r²SCAN gives Zr₂IrZn (P2₁/m, #11) a D_calc of 9.75 g/cm3, a formation energy with respect to competing phases of -15 meV/atom, a cohesion energy of 5.69 eV atom⁻¹ and an electronic density of states at the Fermi level N(E_F) of 0.44 per eV per atom.
r2SCAN+rVV10 with HSE06 band edges gives R-3m Sb2Te3(0001) on F-43m AlP(110) a valence band offset ΔE_v (positive if lower in AlP) of 0.766 eV and a conduction band offset ΔE_c (positive if lower in AlP) of -1.29 eV.
r2SCAN+rVV10 gives TiSe₂(0001)/PdTe(101̄1) an interface separation energy of 0.621 J/m², a shortest film–substrate distance of 2.53 angstrom and a ΔΦ (TiSe₂ relative to PdTe) of 0.446 eV.
r2SCAN+rVV10 with HSE06 band edges predicts that CuGaS₂(110) covered by TiAl₃(001) (remark: this method failed a lab check: a barrier's change between two metals on one substrate) has an n-type SBH of 0.891 eV and a p-type SBH of 1.29 eV.
HSE06 + SOC gives a GaSb/In₀.₄₃₇₅Al₀.₁₈₇₅Ga₀.₃₇₅As₀.₄₃₇₅Sb₀.₅₆₂₅ heterostructure, strained to GaSb (001) a conduction band offset ΔE_c (positive if lower in GaSb) of -0.299 eV, a valence band offset ΔE_v (positive if lower in In₀.₄₃₇₅Al₀.₁₈₇₅Ga₀.₃₇₅As₀.₄₃₇₅Sb₀.₅₆₂₅) of 0.299 eV, a theoretical bandgap of GaSb of 0.589 eV and a theoretical bandgap of In₀.₄₃₇₅Al₀.₁₈₇₅Ga₀.₃₇₅As₀.₄₃₇₅Sb₀.₅₆₂₅ of 0.589 eV.
r2SCAN+rVV10 predicts that WB(001)/Cu₂CdGeTe₄(001) has a shortest film–substrate distance of 2.20 angstrom and an interface dipole (ID) of 0.192 eV.
r2SCAN+rVV10 with HSE06 band edges gives a Cu₂GeS₃(010)/InP(110) heterostructure a valence band offset ΔE_v (positive if lower in InP) of 0.622 eV and a conduction band offset ΔE_c (positive if lower in InP) of 0.470 eV.
r²SCAN predicts that SrSc2Te4 (Pnma) has a B_0 of 47 GPa.
r2SCAN+rVV10 with HSE06 band edges predicts that a PbS(110)/tetragonal BaTiO₃(100) heterostructure has a valence band offset ΔE_v (positive if lower in BaTiO₃) of 2.46 eV and a conduction band offset ΔE_c (positive if lower in BaTiO₃) of -0.380 eV.
r2SCAN+rVV10 with HSE06 band edges gives a Bi₂O₃(010)/hexagonal MoTe₂(0001) heterostructure a valence band offset ΔE_v (positive if lower in MoTe₂) of -0.665 eV and a conduction band offset ΔE_c (positive if lower in MoTe₂) of 1.19 eV.
r2SCAN+rVV10 with HSE06 band edges gives the Pt(111)–CaWO₄(112) (scheelite structure) interface an n-type SBH of 2.37 eV.
r2SCAN+rVV10 predicts that I41md NbAs(103) on Ama2 Sr2GeSe4(010) has a shortest film–substrate distance of 2.68 angstrom and an interface dipole (ID) of 1.15 eV.
HSE06 + SOC gives In0.125Al0.875N/Al0.75Ga0.25N on Al0.3125Ga0.6875N(0001) a conduction band offset ΔE_c (positive if lower in In₀.₁₂₅Al₀.₈₇₅N) of 0.293 eV, a theoretical bandgap of In₀.₁₂₅Al₀.₈₇₅N of 4.40 eV and a theoretical bandgap of Al₀.₇₅Ga₀.₂₅N of 4.70 eV.
r2SCAN+rVV10 gives Ni₃Sn₄(001)/ThOS(001) (remark: this method failed a lab check: work of separation) an interface separation energy of 0.848 J/m².
r2SCAN+rVV10 with HSE06 band edges predicts that monolayer HfSe₂ stacked on monolayer MoₓW₁₋ₓS₂ (x = 0.25) has a conduction band offset ΔE_c (positive if lower in Mo₀.₂₅W₀.₇₅S₂) of -0.821 eV.
r2SCAN+rVV10 predicts that Zr(0001)/BeTe(110) (remark: this method failed a lab check: work of separation) has an interface separation energy of 1.91 J/m².